TaSiC2 (No. 115) / optB88-vdW / volume 12 Å³/atom